Compound & Symmetry & System & Method & Result \\
\hline
BaSbTe3 & P212121, no. 19 & temperature: 900, carriers: holes, doping: 19 & r²SCAN & p-type power factor anisotropy at 900 K (AMSET, best-axis peak over worst-axis value at the same doping) 8.6; maximum p-type thermoelectric figure of merit at 900 K (assumed κ_L) 0.30; DP constant for holes 1.0 eV; ion-clamped dielectric constant passed to AMSET 14.7; effective energy of the polar optical phonons 11 meV; longitudinal modulus M passed to AMSET 41 GPa \\
CsGaP2 & P21, no. 4 & temperature: 900, carriers: holes, doping: 19 & r²SCAN & p-type power factor anisotropy at 900 K (AMSET, best-axis peak over worst-axis value at the same doping) 7.5; maximum p-type thermoelectric figure of merit at 900 K (assumed κ_L) 0.82; DP constant for holes 1.7 eV; ion-clamped dielectric constant passed to AMSET 6.6; static dielectric constant ε_s (AMSET input) 9.4; effective energy of the polar optical phonons 18 meV \\